According to HSE06 hybrid DFT, a complex of manganese replacing gallium and calcium replacing gallium in wurtzite GaN (charge 0, spin 3/2, about Cs symmetry, nucleus: Ga with 4 N at 1.92 to 1.97 Å, 3.23 Å from the atom with the most spin, mean of 2 alike) (remark: the sign means little, as η is near 1) has a quadrupole coupling eQVzz/h of ⁶⁹Ga of 16.6 MHz and a field-gradient asymmetry η of 0.90.
At the r2SCAN on HSE06 geometries level, a complex of zinc replacing gallium and zinc replacing gallium in β-Ga2O3 (C2/m, monoclinic) (charge -1, spin 1/2, on the Ga site with 4 O at a mean 1.84 Å and the Ga site with 4 O at a mean 1.84 Å, about Cs symmetry, nucleus: Ga with 6 O at 1.89 to 2.11 Å, 3.54 Å from the atom with the most spin) shows a quadrupole coupling eQVzz/h of ⁶⁹Ga of -17.7 MHz and a net spin on the atom (in its Voronoi cell) of -0.001 electrons.
At the HSE06 hybrid DFT level, a complex of tantalum replacing tin and gallium replacing tin in rutile SnO2 (P4_2/mnm, tetragonal) (charge +1, spin 1/2, about Cs symmetry, nucleus: Ga with 5 O at 1.94 to 2.16 Å, part of the defect, 2.16 Å from the atom with the most spin) shows a quadrupole coupling eQVzz/h of ⁶⁹Ga of 24.2 MHz, a field-gradient asymmetry η of 0.59, a net spin on the atom (in its Voronoi cell) of -0.007 electrons, a net s spin on the atom (in its PAW sphere) of -0.002 electrons, a net p spin on the atom (in its PAW sphere) of -0.005 electrons and a net d spin on the atom (in its PAW sphere) of -0.002 electrons.
According to DD-PBE0 on HSE06 geometries, Ga on Mg's site in MgO (Fm-3m) (charge 0, spin 1/2, about Oh symmetry, nucleus: Ga with 6 O at 2.16 to 2.19 Å, part of the defect and with the most spin) (remark: this charge is never the stable one) has a quadrupole coupling eQVzz/h of ⁶⁹Ga of 0.00 MHz and a net spin on the atom (in its Voronoi cell) of 0.398 electrons.
At the DD-PBE0 on HSE06 geometries level, a complex of the oxygen self-interstitial and gallium replacing aluminum in alpha-Al2O3 (charge -1, spin 1/2, about C1 symmetry, nucleus: Ga with 6 O at 1.90 to 2.15 Å, part of the defect, 4.08 Å from the atom with the most spin) (remark: this charge is never the stable one) shows a quadrupole coupling eQVzz/h of ⁶⁹Ga of 24.9 MHz and a net spin on the atom (in its Voronoi cell) of 0.004 electrons.